A defect pair of a boron-for-gallium substitution and a manganese-for-gallium substitution in hexagonal gallium(III) nitride (charge +2, Cs symmetry, local vibrational mode: the 3rd highest of 8 found about its light atoms, mostly of atoms other than the defect's B) was studied in r2SCAN meta-GGA, where its fractional contribution to the mode's kinetic energy from the largest contributor of 3 nitrogen atoms 1.53 Å from the defect's boron equals 0.29, its proportion of the vibrational mode's kinetic energy carried by an N neighbour 1.53 Å away from the B of the defect (2nd greatest share of 3 such neighbours) equals 0.28, its proportion of the vibrational mode's kinetic energy carried by an N neighbour 1.53 Å away from the B of the defect (3rd greatest share of 3 such neighbours) equals 0.27 and its fraction of the mode's kinetic energy on a nearby N atom equals 0.07.
A defect pair of a beryllium-for-indium substitution and a tin-for-indium substitution in ZB indium(III) phosphide (charge 0, Cs symmetry, local vibrational mode: the 3rd highest of 6) was studied in r2SCAN meta-GGA, where its kinetic energy distribution (KED) fraction for the Be atom in the defect equals 0.78, its kinetic energy fraction of the mode localized on a P neighbor at 2.28 Å from the defect Be equals 0.07, its kinetic energy fraction of the mode localized on a P neighbor at 2.32 Å from the defect Be equals 0.06, its squared amplitude of the normalised mass-weighted eigenvector on a P atom 2.26 Å from the defect Be, larger of 2 such values equals 0.03, its fraction of the mode's kinetic energy on a P atom 2.26 Å from the defect's Be atom (smaller fraction of 2 such atoms) equals 0.03 and its angle between ⟨111⟩ and the displacement of the defect Be atom equals 14 deg.
Within r2SCAN meta-GGA, a defect pair of a silicon-for-lanthanum substitution and a zirconium-for-lanthanum substitution in hexagonal lanthanum(III) oxide (charge +2, C1 but nearly Cs symmetry, local vibrational mode: the 4th highest of 4 found about its light atoms) is found to have a modal KE fraction (O neighbour, 1.67 Å from defect Si) of 0.40, a kinetic energy distribution (KED) fraction for the Si atom in the defect of 0.23, a modal KE fraction (O neighbour, 1.66 Å from defect Si) of 0.22, a modal KE fraction (O neighbour, 1.64 Å from defect Si) of 0.11 and a polar angle θ of the displacement relative to c (defect Si) of 36 deg.
Within r2SCAN meta-GGA, a defect pair of a silver-for-zinc substitution and a sulfur-for-oxygen substitution in wurtzite zinc(II) oxide (charge 0, nearly C3v symmetry, local vibrational mode: the highest of 3, mainly a stretch of Ag-S, in a phonon gap) is found to have a kinetic energy distribution (KED) fraction for the S atom in the defect of 0.77, a modal KE fraction (Ag neighbour, 2.34 Å from defect S) of 0.10, a squared amplitude of the normalised mass-weighted eigenvector on a Zn atom 2.26 Å from the defect S, larger of 2 such values of 0.04, a fraction of the mode's kinetic energy on a Zn atom 2.26 Å from the defect's S atom (smaller fraction of 2 such atoms) of 0.03 and a polar angle θ of the displacement relative to c (defect S) of 8 deg.